DFT results

1. amorphous InGaZnO4 of low density (4.75 g/cm³), O vacancy (charge +1; the missing O was bonded to 2 In and 1 Ga; nearest metals Ga at 1.8 Å, In at 2.1 Å, Zn at 3.3 Å, In at 3.5 Å and In at 3.7 Å): DFT-r2SCAN (remark: not checked against measurements; a learned potential made the glass; this form is never the stable one in HSE06) standard deviation of the complete electron paramagnetic resonance line shape from hyperfine coupling to indium, gallium and hydrogen nuclei 137.5 mT, rms EPR linewidth ΔB_rms (whole pattern, In, Ga and H hyperfine structure, top-contributing nucleus left out) 40.9 mT, spin-density participation ratio normalised to a cell of about 170 atoms 0.048